## Rh in Fm-3m, freestanding nanowire (growth direction [100], diameter 0.98 nm), 21 atoms per repeat
PBEsol on rescaled r2SCAN geometries results
remark: not checked against measurements
excess energy over the bulk crystal (0 K): 1.051 eV/atom
excess energy per nominal surface area (0 K): 3.05 J/m²

## 2-atom Ag cluster on θ-TaN(0001) terminated by one monolayer of NH in the next N positions, lowest flat-lying form
PBEsol results
remark: an idealized termination
shortest Ag-Ag distance within the cluster: 2.55 Å
shortest distance to a surface H atom: 2.29 Å
net Bader charge on the cluster: -0.08 e
net Hirshfeld spin moment on the cluster: 0.0 μB
adhesion energy against the free cluster frozen in this shape (positive if bound): 0.38 eV

## HfO2 on InAs(001) with In termination, In atom (bonded to 2 O at 2.02 to 2.17 Å and 2 As at 2.65 to 2.69 Å; 0.5 Å into the InAs from the interface) in a stack
r2SCAN ΔSCF on HSE06 geometries results
remark: atoms' shifts narrowly missed their lab check; one small model of the interface
core-level In 3d binding-energy shift (relative to the mean line inside the InAs): 0.09 eV

## BCMo2 in Cmcm, r2SCAN structure, axes c < a < b
HSE06 + Boltzmann transport with a constant mean free path results
remark: the same calculation in r2SCAN missed its lab check; the lattice has imaginary phonons at 295 K in one or more functionals; so anisotropic that a polycrystal's value can lie far from the mean
ordinary weak-field Hall coefficient at 295 K (negative if electron-like) (field along a): -1.72 ×10⁻¹⁰ m³/C
ordinary weak-field Hall coefficient at 295 K (negative if electron-like) (field along b): -1.69 ×10⁻¹⁰ m³/C
ordinary weak-field Hall coefficient at 295 K (negative if electron-like) (field along c): -2.72 ×10⁻¹⁰ m³/C
ordinary weak-field Hall coefficient at 295 K (negative if electron-like) (averaged over directions): -2.04 ×10⁻¹⁰ m³/C

## gas-phase reaction SnH3(OEt) → SnH3 + OEt
a collision-limit estimate on CCSD(T)//PBE0-D3(BJ) results
remark: not checked against measurements
log10 of an upper bound on the high-pressure rate constant in s⁻¹ (200 °C): -17.5
log10 of an upper bound on the high-pressure rate constant in s⁻¹ (300 °C): -11.1
log10 of an upper bound on the high-pressure rate constant in s⁻¹ (400 °C): -6.7

## Al(CH3CH(CH2)CH3)3 on Al-terminated Al3Ta(110)
r2SCAN+rVV10//rev-vdW-DF2 results
remark: the same calculation in rev-vdW-DF2 missed its lab check; some starts fell apart, so it may be short-lived
adsorption energy (negative if bound): -1.31 eV
formation energy (against Al(s), CH4(g) and H2(g)): 7.46 eV

## surface-hydroxylated bixbyite-structured In2O3(111) bearing 3.4 bridge-bonded OH per nm², C atom (in C6H6N; bonded to H and 2 C; one of 5 alike) of the adsorbed product of the step OH* + aniline → NHPh* + H2O, coverage 0.56 per nm²
r2SCAN ΔSCF on r2SCAN+rVV10 geometries results
remark: not checked against measurements; the product may have lower forms
core-level C 1s binding-energy shift (relative to C bonded to H and 2 C in gaseous aniline, 1.39 and 1.40 Å from its heavy neighbours): -1.32 eV
initial-state part of the C 1s shift (relative to C bonded to H and 2 C in gaseous aniline, 1.39 and 1.40 Å from its heavy neighbours): 0.15 eV
final-state (screening) part of the C 1s shift (relative to C bonded to H and 2 C in gaseous aniline, 1.39 and 1.40 Å from its heavy neighbours): -1.47 eV

## GaN, tantalum interstitial
HSE06 results
remark: the guest may have taken a host atom's site
distance from the Ta atom to its nearest neighbour, N (charge +3): 1.97 Å
distance from the Ta atom to its nearest neighbour, N (charge +2): 1.98 Å

## InGaZnO4 in the amorphous phase, O atom (neighbours Ga at 1.82 Å (which has 4 O), Zn at 1.95 Å (4 O), Zn at 1.98 Å (4 O), In at 2.48 Å (5 O)), defect-free, quenched sample 4, 1 eV broadening, energy scale calibrated to ZnO's measured peak
LAK with a full core hole on r2SCAN geometries results
remark: not checked against measurements; a learned potential made the glass
peak cross-section of the O K-edge absorption (1st of 3 peaks): 1.00 Mb
peak cross-section of the O K-edge absorption (2nd of 3 peaks): 0.75 Mb
peak cross-section of the O K-edge absorption (3rd of 3 peaks): 0.58 Mb

## reaction RuCp(CO)2* → RuCp(CO)* + CO* on Ru(10-15)
r2SCAN+rVV10//rev-vdW-DF2 results
remark: this method puts whole depositions too far uphill
reaction energy (each species adsorbed separately): -0.82 eV

## N2 molecule at an interstitial site in amorphous InGaZnO with an In:Ga:Zn ratio of 1:4:1, Fermi level at the conduction band minimum, against N2 gas
r2SCAN results
remark: a learned potential made the glass; not checked against measurements; without dispersion
standard deviation over sites beside voids of the formation energy (charge 0): 0.44 eV

## amorphous HfO2 with 6.7 OH per nm², reaction O-H* + HfCp(NMe2)3 → O-Hf(C5H5)(NMe2)2* + HNMe2 (HfCp(NMe2)3 = (cyclopentadienyl)tris(dimethylamido)hafnium) at a full inhibitor layer of methanesulfonic acid (bound by MeSO3H + OH* → CH3SO3* + H2O; 4.2 per nm²), 1.19 nm² cell
ωB97M-V//r2SCAN+rVV10 results
remark: not checked against measurements; a product has no bond to the surface, and might desorb; a surface atom is drawn up, over an unknown barrier; one patch of a glass that a learned potential made
reaction energy (from the separated reactants to the adsorbed products): 0.27 eV
reaction energy (from the separated reactants to the separated products): 0.47 eV

## formation of Ti(SiBrF2)Br3 from TiBr4 and SiF2 via gas-phase insertion
r2SCAN-D4 on a saddle from the learned potential OrbMol-v2 results
remark: not checked against measurements; DFT didn't confirm this saddle
transition-state electronic energy relative to the separated reactants (singlet path, step 1 of 2): -14.6 kJ/mol
transition-state electronic energy relative to the separated reactants (singlet path, step 2 of 2): -57.3 kJ/mol

## incorporated water (one molecule, as H2O or two hydroxyls) in amorphous In-Ga-Zn-O with [In]:[Ga]:[Zn] = 1:2:1, at a site beside a void where it rests at charge 0 as two hydroxyls, with O bonded to Ga at 1.94 Å, Zn at 2.23 Å, In at 2.29 Å, and O bonded to Ga at 2.10 Å, Ga at 2.13 Å, Zn at 2.44 Å, Fermi level at the conduction band minimum, against water vapour
DD-PBE0 results
remark: a learned potential made the glass; not checked against measurements, and a related check on crystals missed; without dispersion; one site in one model
formation energy (charge 0): -0.31 eV

## the gas-phase dissociative electron attachment e⁻ + AlH(OSiH3) → Al(OSiH3) + H⁻
ωB97M-V//ωB97X-D3(BJ) results
remark: not checked against measurements
thermochemical threshold energy at 0 K: 0.51 eV

## beta-Ga2O3, nitrogen interstitial, charge +2, spin 1/2, about C1 symmetry, nucleus: Ga with 6 O at 1.90 to 2.05 Å, 2.77 Å from the atom with the most spin
r2SCAN on HSE06 geometries results
remark: the isotropic part lacks core polarization; in a test radical the isotropic part was over 25% off the all-electron value
isotropic ⁶⁹Ga hyperfine coupling a: 148 MHz
axial ⁶⁹Ga hyperfine coupling b (A∥ = a + 2b): 7.72 MHz